Simulation summary

Within PBEsol on rescaled r²SCAN geometries, the argon interstitial in C1 Ti1 in Fm-3m, No. 225 (another low site, Ar takes a site of C and pushes that atom out, Ar next to 6 Ti and 12 C, host C displaced off the lattice sites, 0.04 Å from the nearest ideal C site) (remark: not checked against measurements; the lowest interstitial has a host atom off its site, which may take a high barrier to reach) is found to have a relative energy (above r2SCAN's most stable site, which has Ar next to 6 Ti and 4 C, host C displaced off the lattice sites; without zero-point energy) of 0.05 eV.
Within RPBE on rescaled r²SCAN geometries, interstitial P in RhSi in Pnma (another low site, P takes a site of Si and pushes that atom out, P next to 6 Rh and 2 Si, host Si displaced off the lattice sites, 0.07 Å from the nearest ideal Si site) (remark: not checked against measurements; the lowest interstitial has a host atom off its site, which may take a high barrier to reach) is found to have a relative energy (above r2SCAN's most stable site, which has P next to 6 Rh and 2 Si, host Si displaced off the lattice sites; without zero-point energy) of -0.01 eV.
The argon interstitial in Ni3 Si1 in Pm-3m, No. 221 (another low site, Ar takes a site of Si and pushes that atom out, Ar next to 10 Ni and 2 Si, host Si displaced off the lattice sites, 0.53 Å from the nearest ideal Si site) was studied in r2SCAN (remark: not checked against measurements; the lowest interstitial has a host atom off its site, which may take a high barrier to reach; the small cell strains the interstitial, raising its energy), where its relative energy (above r2SCAN's most stable site, which has Ar next to 11 Ni and 1 Si, one Si atom moved from its own site to a site of Ni, host Ni displaced off the lattice sites; without zero-point energy) equals 0.07 eV.